{"compound": "HfNi4Cu", "space_group": "F-43m, cubic", "system": "constrained to the TaNi4Cu lattice", "method": "HISS+SOC", "theoretical band gap [eV]": 0.00}
{"compound": "IrPtAl2", "space_group": "Cmmm, orthorhombic", "method": "MACE-MPA-0 (machine-learned potential)", "lowest optical phonon at the zone centre (negative if imaginary) [cm⁻¹]": 40.25}
{"compound": "ZrW2N3", "space_group": "Cm", "method": "r2SCAN meta-GGA", "mean distance from the Zr site to its 6 nearest neighbours [Å]": 2.256}
{"compound": "MoPt2Se4Te2", "space_group": "C2/m, monoclinic", "method": "DFT (PBEsol)", "net magnetic moment [μB per atom]": 0.25}
{"compound": "AgCuAlGaTe4", "space_group": "I-4, tetragonal", "method": "HSE06 hybrid DFT", "mean electron effective mass [electron masses]": 0.12}
{"compound": "Hf2TiCN2", "space_group": "Imm2, orthorhombic", "method": "HISS", "theoretical band gap [eV]": 0.00}
{"compound": "WMn2Pt", "space_group": "P4/mmm, tetragonal", "method": "PBEsol+SOC", "net magnetic moment [μB per atom]": 0.47}
{"compound": "L21 GdCu2In", "method": "HSE06 hybrid DFT", "lowest optical phonon at the zone centre (negative if imaginary) [cm⁻¹]": 105.4}
{"compound": "fluorite-type SrCl2", "space_group": "Fm-3m", "system": "-2.4% biaxial strain in the (111) plane", "method": "GW (G0W0 from LDA)", "theoretical smallest direct gap [eV]": 7.924, "experiment": "unstrained SrCl2 (Fm-3m): band gap 7.5 eV"}
{"compound": "RhPdZnGa", "space_group": "F-43m, cubic", "method": "mBEEF", "density of states within about 0.2 eV of the Fermi level [states/eV per atom]": 0.425, "mean Fermi velocity [10⁵ m/s]": 5.298}
{"compound": "ordered Hf0.5Zr0.5SiAs", "space_group": "P4mm, tetragonal", "system": "constrained to the HfZrGe2As2 lattice", "method": "DFT (PBEsol)", "resistivity from phonons at 300 K (in the basal plane) [μΩ cm]": 16.04, "resistivity from phonons at 300 K (along c) [μΩ cm]": 72.44, "electron-phonon coupling constant λ": 0.459, "electrons' mean free path at 300 K [nm]": 7.701}
{"compound": "RbKAuSb", "space_group": "P21/m, monoclinic", "method": "PET-OMAD-S (machine-learned potential)", "bulk modulus [GPa]": 17}
{"compound": "Zr3TaCN3", "space_group": "Amm2, orthorhombic", "method": "PET-MAD-S 1.6 (machine-learned potential)", "volume [Å³ per atom]": 12.0}
{"compound": "Cd6HfO8", "space_group": "Fm-3m, cubic", "method": "HLE16", "mean electron effective mass [electron masses]": 0.26}
{"compound": "NaCl-type strontia", "system": "uniaxial [111] strain of -2.4%, laterally clamped", "method": "HSE06 hybrid DFT", "theoretical smallest direct gap [eV]": 4.844, "experiment": "unstrained SrO (NaCl structure, Fm-3m): smallest direct gap 5.79 eV (2 K, at X)"}
{"compound": "ordered Hg0.5Zn0.5S", "space_group": "Pmn21, orthorhombic", "method": "SevenNet-l3i5 (machine-learned potential)", "shear modulus (Hill average) [GPa]": 19.25, "Young's modulus (Hill average) [GPa]": 51.89, "Poisson's ratio (Hill average)": 0.348, "longitudinal speed of sound in a polycrystal [km/s]": 3.752, "transverse speed of sound in a polycrystal [km/s]": 1.813, "elastic Debye temperature [K]": 212.1}